DFT results

Q: What does r²SCAN give for an O atom (bonded to 2 In, 1 Ga and 1 Zn; 3.45 Å from the defect) at an O vacancy (charge 0; the missing O was bonded to 1 In and 3 Zn; nearest metals In at 1.6 Å, Zn at 1.8 Å, Zn at 2.2 Å, Zn at 2.6 Å and In at 3.2 Å) in InGaZnO4 with an amorphous structure (remark: not checked against measurements; a learned potential made the glass; with the core hole its sign may differ)?
A: The initial-state O 1s binding-energy shift (relative to its element's mean in the defect-free film) is -0.28 eV and the initial-state O 1s binding-energy shift (relative to the same atom without the defect) is -0.19 eV.